Task: estimate the r²SCAN result for an O vacancy with added H and F near the interface of nitrided SiO2 on the polar faces of 4H-SiC (d = 0.9 Å into nitrided a-SiO$_{2}$, interface 1 (4H-SiC Si face, (0001))) (remark: one site in one model; the same calculation in HSE06 missed its lab check).
Answer: transition level above valence band of 4H-SiC (+2/0) 0.22 eV